Calculated properties

TaNb2N3 [P21/m], H substituting for N (next to 2 Nb and 4 Ta), 1 in 12 by WC (remark: doubtful: it includes the strain energy of another functional's geometry) => substitutional energy 3.54 eV
Y$_{2}$RuCo [P4/mmm, tetragonal], Mn dopant on a Co site (Mn$_{Co}$), substituted fraction x = 1/8 by MACE-MPA-0 (machine-learned potential) => substitutional energy 0.43 eV
FeIn$_{2}$Se$_{4}$ (iron indium selenide) [I$\bar{4}$, tetragonal], Cu dopant on a Fe site (Cu$_{Fe}$), substituted fraction x = 1/5 by r2SCAN meta-GGA => substitutional energy 0.17 eV
TiMo$_{3}$S$_{2}$Te$_{6}$ [Pm, monoclinic], vanadium dopant on a Mo site (next to 2 S and 4 Te), substituted fraction x = 1/6 by SevenNet-0 (machine-learned potential) (remark: doubtful: it includes the strain energy of another functional's geometry) => substitutional energy 0.04 eV
1T-tin diselenide [P$\bar{3}$m1, trigonal], Rh dopant on a Sn site (Rh$_{Sn}$), substituted fraction x = 1/9 by MACE-MPA-0 (machine-learned potential) (remark: doubtful: it includes the strain energy of another functional's geometry) => substitutional energy 0.11 eV
SrCu$_{2}$SnSb$_{2}$ [P$\bar{3}$m1, trigonal], P dopant on a Sb site (P$_{Sb}$), substituted fraction x = 1/8 by PET-OMAD-S (machine-learned potential) => substitutional energy -0.34 eV
W$_{3}$MoSSe$_{7}$ [Pm, monoclinic], As dopant on a Se site (As$_{Se}$) (site 6 of 7), substituted fraction x = 1/14 by HSE06 hybrid DFT (remark: doubtful: it includes the strain energy of another functional's geometry) => substitutional energy 1.69 eV
LuScS$_{2}$Br$_{2}$, Te dopant on a Br site (Te$_{Br}$) (next to 2 Lu) in a sheet, substituted fraction x = 1/12 by HSE06 hybrid DFT => substitutional energy 2.70 eV
In5GaSb6 [Pmm2], Pb substituting for In (site 1 of 3), 1 in 20 by PET-OMAD-S (machine-learned potential) => substitutional energy 0.68 eV
V3RuRh4 [Amm2], Ti substituting for V (site 1 of 3), 1 in 12 by DFT (PBEsol) => substitutional energy -0.53 eV
SrRuIrSi$_{2}$ [I$\bar{4}$m2, tetragonal], Ag dopant on a Ru site (Ag$_{Ru}$), substituted fraction x = 1/5 by OFR2 (remark: doubtful: it includes the strain energy of another functional's geometry) => substitutional energy 1.50 eV
Ti2In3 [P4/m], Ta substituting for Ti, 1 in 12 by mBEEF (remark: doubtful: it includes the strain energy of another functional's geometry) => substitutional energy 1.02 eV
Ba$_{2}$Ag$_{2}$SeTeF$_{2}$ [P4mm, tetragonal], Br dopant on a Se site (Br$_{Se}$), substituted fraction x = 1/4 by DFT-LDA (remark: doubtful: it includes the strain energy of another functional's geometry) => substitutional energy 0.32 eV
Sr$_{2}$ZnTeO$_{6}$ [C2/m, monoclinic], In dopant on a Zn site (In$_{Zn}$), substituted fraction x = 1/4 by DFT (PBEsol) => substitutional energy 0.43 eV
Mn$_{3}$B$_{2}$O$_{6}$ [Pnnm, orthorhombic], As dopant on an O site (As$_{O}$) (site 2 of 2), substituted fraction x = 1/24 by DFT (PBEsol) (remark: not the ground state) => substitutional energy 5.36 eV
MgHf3Pd12 [P4/mmm], Au substituting for Pd (site 1 of 5), 1 in 24 by DFT (PBEsol) => substitutional energy -0.44 eV
ZnO (zinc oxide) [F$\bar{4}$3m, cubic], Pd dopant on a Zn site (Pd$_{Zn}$), substituted fraction x = 1/16 by DFT (PBEsol) => substitutional energy 4.38 eV
ordered inverse spinel magnesium orthotitanate, Te dopant on a Ti site (Te$_{Ti}$), substituted fraction x = 1/4 by DFT (PBEsol) (remark: doubtful: two programs disagree under PBEsol) => substitutional energy 7.15 eV
Sr$_{2}$Pd$_{6}$Ge$_{3}$ [P31m, trigonal], Zr dopant on a Sr site (Zr$_{Sr}$), substituted fraction x = 1/6 by DFT (PBEsol) => substitutional energy 0.45 eV
InGa$_{4}$As$_{3}$Sb$_{2}$ [R3m, rhombohedral], Pb dopant on a Ga site (Pb$_{Ga}$) (next to 3 As and 1 Sb), substituted fraction x = 1/12 by HSE06 hybrid DFT (remark: doubtful: it includes the strain energy of another functional's geometry) => substitutional energy 1.31 eV
orthorhombic perovskite zinc metagermanate, Sn dopant on a Zn site (Sn$_{Zn}$), substituted fraction x = 1/8 by HSE06 hybrid DFT (remark: doubtful: it includes the strain energy of another functional's geometry) => substitutional energy 3.33 eV
Zr$_{2}$IrP [P$\bar{1}$, triclinic], Nb dopant on a Zr site (Nb$_{Zr}$) (next to 3 Ir and 4 P), substituted fraction x = 1/16 by r²SCAN+SOC (remark: doubtful: it includes the strain energy of another functional's geometry) => substitutional energy 1.03 eV
ZrS (zirconium monosulfide) [P4/nmm, tetragonal], Br dopant on a S site (Br$_{S}$), substituted fraction x = 1/16 by r²SCAN+rVV10 => substitutional energy 2.12 eV
SeS (selenium monosulfide) [P2$_{1}$2$_{1}$2$_{1}$, orthorhombic], N dopant on a S site (N$_{S}$) (site 2 of 2), substituted fraction x = 1/16 by rVV10 => substitutional energy 2.43 eV